Computed values

| Formula | Symmetry | Case | Method | Result | expt. |
|---|---|---|---|---|---|
| NiO | Fm-3m | - | PBEsol | lattice parameter a 4.101 Å; calculated density 7.194 g cm⁻³; average nearest-neighbour interatomic distance 2.050 Å; min. internuclear distance 2.050 Å | a = 4.18 Å, density = 6.8 g/cm³ (theoretical density) |
| Hf3S5Se | P3m1 | substitutional Sb on the S site (Sb_S) (site 5 of 5), 1/20 substitution | PBE+D3(BJ) | lattice parameter a 3.617 Å; unit-cell edge length c 17.68 Å; average distance from the dopant site to its 3 nearest neighbors 2.930 Å; relative variation of the volume per atom 1.193 % | - |
| IrPt | R-3m | - | r²SCAN | lattice parameter a 2.763 Å; unit-cell edge length c 13.42 Å | - |
| WGeSi | I4mm | substitutional Ga on the Ge site (Ga_Ge), 1/9 substitution | PBE | lattice parameter a 3.284 Å; unit-cell edge length c 8.104 Å; average distance from the dopant site to its 10 nearest neighbors 2.700 Å; relative variation of the volume per atom 0.041 % | - |
| BST50 | P4mm | substitutional N on the O site (N_O) (site 2 of 4), 1/24 substitution | PBE | lattice parameter a 3.973 Å; unit-cell edge length c 8.152 Å; average distance from the impurity site to its closest neighbour 1.862 Å; relative variation of the volume per atom 0.097 % | - |
| tungsten trioxide | Cmcm | substitutional Mo on the W site (Mo_W), 1/8 substitution | PBE | lattice parameter a 5.523 Å; b 5.551 Å; unit-cell edge length c 7.516 Å; average distance from the dopant site to its 6 nearest neighbors 1.940 Å; relative variation of the volume per atom 0.173 % | - |
| B20 NiSi | P213 | - | PBEsol | lattice parameter a 4.470 Å | - |
| perovskite lanthanum lutetium oxide | - | - | PBE | lattice parameter a 6.008 Å; b 8.399 Å; unit-cell edge length c 5.824 Å; calculated density 8.179 g cm⁻³; average nearest-neighbour interatomic distance 2.240 Å; min. internuclear distance 2.198 Å | - |
| Mo6InAs | Pm-3 | substitutional Hg on the In site (Hg_In), 1/4 substitution | PBEsol | lattice parameter a 4.983 Å; average distance from the dopant site to its 12 nearest neighbors 2.800 Å; relative variation of the volume per atom -0.041 % | - |
| LaCu2Si2 | I4/mmm | - | PBEsol | lattice parameter a 4.112 Å; unit-cell edge length c 9.821 Å; calculated density 6.443 g cm⁻³; average nearest-neighbour interatomic distance 2.553 Å; min. internuclear distance 2.403 Å | a = 4.152, c = 9.932 Å (ThCr2Si2 type, powder, 300 K, X-ray diffraction) |
| PdTa2S4Se2 | Cm | Hf substituting for Ta (next to 3 S and 4 Se), 25% Hf | PBE+D3(BJ) | lattice parameter a 11.86 Å; b 3.287 Å; unit-cell edge length c 10.24 Å; average distance from the dopant site to its 7 nearest neighbors 2.631 Å; relative variation of the volume per atom 1.413 % | - |
| InGaAsSb | R3m | - | PBE | lattice parameter a 4.386 Å; unit-cell edge length c 21.49 Å; calculated density 5.307 g cm⁻³; average nearest-neighbour interatomic distance 2.589 Å; average nearest-neighbor distance around Ga (CN = 4) 2.639 Å | - |
| barium tetrafluorostannate | P4/nmm | substitutional Pb on the Sn site (Pb_Sn), 1/4 substitution | r2SCAN+D3(BJ) | lattice parameter a 4.358 Å; average distance from the dopant site to its 5 nearest neighbors 2.324 Å; relative variation of the volume per atom 0.576 % | - |
| magnesium sulfide | P63mc | substitutional Ag on the Mg site (Ag_Mg) (site 2 of 2), 1/16 substitution | LDA | lattice parameter a 3.954 Å; unit-cell edge length c 12.96 Å; average distance from the dopant site to its 4 nearest neighbors 2.458 Å; relative variation of the volume per atom 0.018 % | - |
| HfZr3Ti2N6 | Amm2 | substitutional O on the N site (O_N) (site 5 of 6), 8.33% O doping | r²SCAN | lattice parameter a 4.483 Å; b 4.479 Å; unit-cell edge length c 13.49 Å; average distance from the dopant site to its 6 nearest neighbors 2.327 Å; relative variation of the volume per atom 0.150 % | - |
| tetragonal zirconium trialuminide | - | - | PBE | lattice parameter a 4.015 Å; unit-cell edge length c 17.32 Å; calculated density 4.095 g cm⁻³; average nearest-neighbour interatomic distance 2.840 Å; min. internuclear distance 2.839 Å | a = 4.01, c = 17.32 Å (tetragonal), density = 4.098 g/cm³ (X-ray density) |